{"formula": "Ga6P2AsSb3", "sg": "P3m1", "case": "neutral Sb-on-P antisite (site 1 of 2), 36-atom cell", "xc": "r2SCAN", "mean radial displacement of the defect's first coordination shell (positive outward) [Å]": 0.199, "largest displacement of a host atom [Å]": 0.205}
{"formula": "AlAg12Mg3", "sg": "No. 123", "case": "neutral Al-on-Mg antisite (site 2 of 2), 32-atom cell", "xc": "r2SCAN", "mean radial displacement of the defect's first coordination shell (positive outward) [Å]": -0.028, "largest displacement of a host atom [Å]": 0.079}